{"formula": "wurtzite AlN", "sg": "P63mc", "case": "Li on Al's site next to a vacancy of N, charge -2, spin 1/2, about Cs symmetry, nucleus: Al with 4 N at 1.86 to 1.91 Å, 5.86 Å from the atom with the most spin, mean of 2 alike", "xc": "HSE06", "remark": "the isotropic part lacks core polarization", "smallest-magnitude principal value of the ²⁷Al hyperfine tensor [MHz]": 13.3, "intermediate-magnitude principal value of the ²⁷Al hyperfine tensor [MHz]": 13.6, "²⁷Al principal hyperfine constant A_ii (largest in magnitude) [MHz]": 17.4}